B2 PdCu by LDA (remark: doubtful: the average over energy may be far from the value at the Fermi level itself, and can even change the other way) → density of states within about 0.4 eV of the Fermi energy 1.173 states/eV per atom